Computed values

Calculations on the (001) facet of BaAg2TiSe4 (I222) (12.6 Å film) with PBEsol yield a surface energy per unit area of 0.27 J/m².
Calculations on the (0001) facet of Fe2O3 (R-3c) (4.4 Å film) with r2SCAN+rVV10 (remark: doubtful: it includes the strain energy of another functional's geometry) yield a surface energy per unit area of 1.45 J/m². When Fe2O3 (R-3c) is measured, the mean surface energy is 1.357 J/m².
Calculations on the (11-20) facet of Al2CO (P-6m2) (6.9 Å film) with PBEsol yield a surface energy per unit area of 1.31 J/m².
With r2SCAN, we obtain for the (11-20) facet of VNbC2 (P-6m2) (4.5 Å film) (remark: doubtful: it includes the strain energy of another functional's geometry) a surface energy per unit area of 3.10 J/m².